DFT results

The etch step (*Si)(*SiH)2SiH + H2O(g) + H2O(g) → (*Si)(*SiH)2Si(OH) + H2(g) + H2O(g) (H2O replacing H, with a second H2O as the proton's relay) on Si(110), with one H on each top Si atom (1.25 nm² cell) was studied in HSE06-D3(BJ)//r2SCAN+rVV10 (remark: its k-points omit Γ, so the gap may be too wide), where its slab LUMO energy vs. vacuum after reaction, with any gas-phase product removed equals -3.11 eV.